DFT results

HSE predicts that Ca4FeNi2C5 (space group C2/m) (-3% biaxial strain in the (001) plane) (remark: not the ground state; doubtful: the run may have ended in a false, metastable or unconverged electronic or spin state) has a total magnetic moment per atom of 0.23 Bohr magnetons per atom. AM05 predicts that VTi2Si2C5 (space group P3m1) (+3% biaxial strain in the (11-20) plane, other dimensions held) has a total magnetic moment per atom of 0.05 Bohr magnetons per atom. r²SCAN gives Fe5PtPdNi (space group Amm2) a total magnetic moment per atom of 2.00 Bohr magnetons per atom. r²SCAN gives PbRuO3 (space group Pnma) a total magnetic moment per atom of 0.39 Bohr magnetons per atom. GGA-PBEsol predicts that Mn2N (space group P42/mnm) has a total magnetic moment per atom of 1.14 Bohr magnetons per atom. PBEsol+SOC gives TaRuNi4 (space group F-43m) a total magnetic moment per atom of 0.18 Bohr magnetons per atom. GGA-PBEsol predicts that V4O9 (space group Pnma) (+0.5% uniaxial strain along [010]) has a total magnetic moment per atom of 0.14 Bohr magnetons per atom. LDA (VWN) predicts that Mg2GdPd (space group I4/mmm) has a total magnetic moment per atom of 0.00 Bohr magnetons per atom. mBEEF gives Mn2Ge (space group P63/mmc) (-1% uniaxial strain along [0001]) a total magnetic moment per atom of 2.12 Bohr magnetons per atom. PBEsol+SOC predicts that Mn3Si (space group Pm-3n) has a total magnetic moment per atom of 0.41 Bohr magnetons per atom. r²SCAN predicts that CoNiAgCu (space group Pmm2) (+0.5% uniaxial strain along [001]) has a total magnetic moment per atom of 0.64 Bohr magnetons per atom. GGA-PBEsol gives Ba3V2O7 (space group I4/mmm) (spins ferromagnetic) a total magnetic moment per atom of 0.04 Bohr magnetons per atom. LDA+SOC gives spinel Ni2GeO4 a total magnetic moment per atom of 0.57 Bohr magnetons per atom. r²SCAN gives MnPd2Pt9 (space group P4/mmm) (remark: doubtful) a total magnetic moment per atom of 0.37 Bohr magnetons per atom. GGA-PBEsol gives CuS2O7 (space group P-1) (remark: doubtful) a total magnetic moment per atom of 0.10 Bohr magnetons per atom. WC predicts that C15 HfFe2 (space group Fd-3m) has a total magnetic moment per atom of 1.08 Bohr magnetons per atom. When HfFe2 (Fd-3m) is measured, the saturation moment per atom is 0.973 μB (MgCu2 type).